{"compound": "monoclinic HfOZr", "space_group": "P2/m", "method": "r2SCAN", "DOS near EF (about ±0.4 eV) [states/eV per atom]": 0.267}
{"compound": "tetragonal O5Ti4", "space_group": "I4/m", "system": "C-for-O substitution (5-fold site), 1 in 20", "method": "r2SCAN", "DOS near EF (about ±0.4 eV) [states/eV per atom]": 0.403}